{"formula": "monoclinic Br₄Ca₆O₁₂Te₄", "sg": "C2/m, #12", "xc": "r2SCAN meta-GGA", "average QTAIM atomic volume of Ca [Å³]": 12.8, "average QTAIM atomic volume of Te [Å³]": 18.8, "average QTAIM atomic volume of Br [Å³]": 36.2, "average QTAIM atomic volume of O [Å³]": 14.6}
{"formula": "Sc4AlGe7", "sg": "I-4m2", "xc": "r2SCAN meta-GGA", "average QTAIM atomic volume of Sc [Å³]": 11.3, "average QTAIM atomic volume of Al [Å³]": 14.3, "average QTAIM atomic volume of Ge [Å³]": 22.9}
{"formula": "trigonal As₂InZn₂", "sg": "P3̄m1, #164", "xc": "r2SCAN meta-GGA", "average QTAIM atomic volume of Zn [Å³]": 15.1, "average QTAIM atomic volume of In [Å³]": 21.4, "average QTAIM atomic volume of As [Å³]": 26.1}
{"formula": "orthorhombic BiMg₆Rh₅", "sg": "Immm, #71", "xc": "r2SCAN meta-GGA", "average QTAIM atomic volume of Mg [Å³]": 5.4, "average QTAIM atomic volume of Rh [Å³]": 26.3, "average QTAIM atomic volume of Bi [Å³]": 28.5}
{"formula": "monoclinic C₁₀H₁₆CuIN₄S₂", "sg": "C2/c, #15", "xc": "r2SCAN+rVV10", "average QTAIM atomic volume of N [Å³]": 10.8, "average QTAIM atomic volume of H [Å³]": 6.4, "average QTAIM atomic volume of Cu [Å³]": 17.5, "average QTAIM atomic volume of C [Å³]": 9.5, "average QTAIM atomic volume of S [Å³]": 28.7, "average QTAIM atomic volume of I [Å³]": 52.6}
{"formula": "tetragonal InNi₂Pt", "sg": "I4/mmm, #139", "xc": "r2SCAN meta-GGA", "average QTAIM atomic volume of Ni [Å³]": 11.5, "average QTAIM atomic volume of Pt [Å³]": 18.6, "average QTAIM atomic volume of In [Å³]": 14.0}
{"formula": "Sc6FeSn2", "sg": "P-62m", "xc": "r2SCAN meta-GGA", "average QTAIM atomic volume of Sc [Å³]": 14.0, "average QTAIM atomic volume of Fe [Å³]": 37.6, "average QTAIM atomic volume of Sn [Å³]": 40.6}
{"formula": "tetragonal PdRh₂Sn₂", "sg": "P4/mbm, #127", "xc": "r2SCAN meta-GGA", "average QTAIM atomic volume of Rh [Å³]": 17.6, "average QTAIM atomic volume of Pd [Å³]": 19.1, "average QTAIM atomic volume of Sn [Å³]": 15.8}
{"formula": "C10H10CdCl2N2S2", "sg": "C2/c", "xc": "r2SCAN+rVV10", "average QTAIM atomic volume of N [Å³]": 12.9, "average QTAIM atomic volume of H [Å³]": 5.4, "average QTAIM atomic volume of Cd [Å³]": 19.5, "average QTAIM atomic volume of C [Å³]": 10.1, "average QTAIM atomic volume of S [Å³]": 30.4, "average QTAIM atomic volume of Cl [Å³]": 35.8}
{"formula": "tetragonal La₂MgRh₂", "sg": "P4/mbm, #127", "xc": "r2SCAN meta-GGA", "average QTAIM atomic volume of La [Å³]": 22.3, "average QTAIM atomic volume of Mg [Å³]": 12.9, "average QTAIM atomic volume of Rh [Å³]": 30.1}
{"formula": "tetragonal Bi₃Ca₄F₂Sr₂", "sg": "I4/mmm, #139", "xc": "r2SCAN+rVV10", "average QTAIM atomic volume of Sr [Å³]": 22.2, "average QTAIM atomic volume of Ca [Å³]": 14.8, "average QTAIM atomic volume of Bi [Å³]": 57.1, "average QTAIM atomic volume of F [Å³]": 15.6}
{"formula": "triclinic Cu₂O₄P", "sg": "P1̄, #2", "xc": "r2SCAN meta-GGA", "average QTAIM atomic volume of Cu [Å³]": 12.6, "average QTAIM atomic volume of P [Å³]": 2.8, "average QTAIM atomic volume of O [Å³]": 13.4}
{"formula": "orthorhombic CsNiTe₃U", "sg": "Cmcm, #63", "xc": "r2SCAN+rVV10", "average QTAIM atomic volume of Cs [Å³]": 38.1, "average QTAIM atomic volume of Ni [Å³]": 16.2, "average QTAIM atomic volume of U [Å³]": 22.1, "average QTAIM atomic volume of Te [Å³]": 42.6}
{"formula": "tetragonal cerium nickel borocarbide (CeNi₂B₂C)", "sg": "I4/mmm, #139", "xc": "r2SCAN meta-GGA", "average QTAIM atomic volume of Ce [Å³]": 17.1, "average QTAIM atomic volume of Ni [Å³]": 11.8, "average QTAIM atomic volume of B [Å³]": 6.5, "average QTAIM atomic volume of C [Å³]": 13.0}
{"formula": "monoclinic ordered Sr₁.₅Ca₀.₅Au", "sg": "C2/m, #12", "xc": "r2SCAN meta-GGA", "average QTAIM atomic volume of Sr [Å³]": 34.6, "average QTAIM atomic volume of Ca [Å³]": 25.9, "average QTAIM atomic volume of Au [Å³]": 47.5}
{"formula": "rhombohedral In₂La₆RhRu", "sg": "R3̄, #148", "xc": "r2SCAN meta-GGA", "average QTAIM atomic volume of La [Å³]": 27.7, "average QTAIM atomic volume of Ru [Å³]": 27.7, "average QTAIM atomic volume of Rh [Å³]": 28.3, "average QTAIM atomic volume of In [Å³]": 52.2}
{"formula": "monoclinic Bi₂InPd₇Sb₂", "sg": "C2/m, #12", "xc": "r2SCAN meta-GGA", "average QTAIM atomic volume of Pd [Å³]": 18.6, "average QTAIM atomic volume of In [Å³]": 15.0, "average QTAIM atomic volume of Bi [Å³]": 26.3, "average QTAIM atomic volume of Sb [Å³]": 24.6}
{"formula": "tetragonal CaPSb₂", "sg": "P4mm, #99", "xc": "r2SCAN+rVV10", "average QTAIM atomic volume of Ca [Å³]": 14.1, "average QTAIM atomic volume of Sb [Å³]": 31.9, "average QTAIM atomic volume of P [Å³]": 33.7}
{"formula": "trigonal Mg₂ScZn₃", "sg": "P3̄m1, #164", "xc": "r2SCAN meta-GGA", "average QTAIM atomic volume of Sc [Å³]": 12.2, "average QTAIM atomic volume of Mg [Å³]": 6.3, "average QTAIM atomic volume of Zn [Å³]": 26.6}
{"formula": "rhombohedral Ir₂PtSc₄Zn", "sg": "R3̄m, #166", "xc": "r2SCAN meta-GGA", "average QTAIM atomic volume of Sc [Å³]": 10.1, "average QTAIM atomic volume of Ir [Å³]": 27.3, "average QTAIM atomic volume of Pt [Å³]": 24.7, "average QTAIM atomic volume of Zn [Å³]": 17.9}
{"formula": "trigonal Sc₂Zn₃Zr", "sg": "P3̄m1, #164", "xc": "r2SCAN meta-GGA", "average QTAIM atomic volume of Sc [Å³]": 12.2, "average QTAIM atomic volume of Zr [Å³]": 17.8, "average QTAIM atomic volume of Zn [Å³]": 22.8}
{"formula": "rhombohedral Pd₄Th₃", "sg": "R3̄, #148", "xc": "r2SCAN meta-GGA", "average QTAIM atomic volume of Th [Å³]": 22.5, "average QTAIM atomic volume of Pd [Å³]": 23.0}
{"formula": "monoclinic FeNaNdO₆W", "sg": "P2₁, #4", "xc": "r2SCAN+U", "average QTAIM atomic volume of Na [Å³]": 8.3, "average QTAIM atomic volume of Nd [Å³]": 15.5, "average QTAIM atomic volume of Fe [Å³]": 9.4, "average QTAIM atomic volume of W [Å³]": 8.6, "average QTAIM atomic volume of O [Å³]": 13.2}
{"formula": "tetragonal AlPd₃Sr₂Zn₄", "sg": "P4̄m2, #115", "xc": "r2SCAN meta-GGA", "average QTAIM atomic volume of Sr [Å³]": 18.6, "average QTAIM atomic volume of Pd [Å³]": 24.5, "average QTAIM atomic volume of Zn [Å³]": 17.9, "average QTAIM atomic volume of Al [Å³]": 15.8}
{"formula": "monoclinic AgO₆TiW", "sg": "C2/c, #15", "xc": "r2SCAN meta-GGA", "average QTAIM atomic volume of Ag [Å³]": 15.4, "average QTAIM atomic volume of Ti [Å³]": 6.8, "average QTAIM atomic volume of W [Å³]": 8.7, "average QTAIM atomic volume of O [Å³]": 12.9}
{"formula": "La2ScAgO", "sg": "P4/mmm", "xc": "r2SCAN meta-GGA", "average QTAIM atomic volume of La [Å³]": 25.7, "average QTAIM atomic volume of Sc [Å³]": 18.0, "average QTAIM atomic volume of Ag [Å³]": 34.1, "average QTAIM atomic volume of O [Å³]": 12.8}
{"formula": "hexagonal FeN₃Sr₃", "sg": "P6₃/m, #176", "xc": "r2SCAN meta-GGA", "average QTAIM atomic volume of Sr [Å³]": 20.1, "average QTAIM atomic volume of Fe [Å³]": 14.6, "average QTAIM atomic volume of N [Å³]": 18.2}
{"formula": "monoclinic Cu₂GaS₂Se", "sg": "Cc, #9", "xc": "r2SCAN meta-GGA", "average QTAIM atomic volume of Cu [Å³]": 13.7, "average QTAIM atomic volume of Ga [Å³]": 13.1, "average QTAIM atomic volume of Se [Å³]": 26.7, "average QTAIM atomic volume of S [Å³]": 23.9}
{"formula": "triclinic C₁₃H₁₀ClNO", "sg": "P1̄, #2", "xc": "r2SCAN+rVV10", "average QTAIM atomic volume of C [Å³]": 10.1, "average QTAIM atomic volume of H [Å³]": 5.7, "average QTAIM atomic volume of O [Å³]": 17.8, "average QTAIM atomic volume of N [Å³]": 13.5, "average QTAIM atomic volume of Cl [Å³]": 30.2}
{"formula": "trigonal Am₂Ba₃CaO₉", "sg": "P3̄m1, #164", "xc": "r2SCAN meta-GGA", "average QTAIM atomic volume of Ba [Å³]": 24.4, "average QTAIM atomic volume of Ca [Å³]": 10.8, "average QTAIM atomic volume of Am [Å³]": 14.0, "average QTAIM atomic volume of O [Å³]": 14.6}
{"formula": "tetragonal BaRhSi", "sg": "P4/nmm, #129", "xc": "r2SCAN+rVV10", "average QTAIM atomic volume of Ba [Å³]": 39.4, "average QTAIM atomic volume of Rh [Å³]": 20.1, "average QTAIM atomic volume of Si [Å³]": 23.2}
{"formula": "rhombohedral CuNi₈Zr₃", "sg": "R3m, #160", "xc": "r2SCAN meta-GGA", "average QTAIM atomic volume of Zr [Å³]": 13.3, "average QTAIM atomic volume of Ni [Å³]": 12.9, "average QTAIM atomic volume of Cu [Å³]": 13.6}